Calculated properties

1. a-InGaZnO$_{4}$ (low density, 5.24 g/cc), O atom (bonded to 1 In, 1 Ga and 1 Zn; 2.96 Å from the defect) at an O vacancy (charge +2; the missing O was bonded to 3 In and 1 Zn; nearest metals In at 2.4 Å, In at 2.6 Å, Zn at 2.8 Å, In at 3.2 Å and Zn at 3.3 Å): LAK on r2SCAN geometries (remark: such values missed their lab check; a learned potential made the glass; includes a lasting rearrangement of the glass) quadrupole coupling C_Q of ¹⁷O 4.39 MHz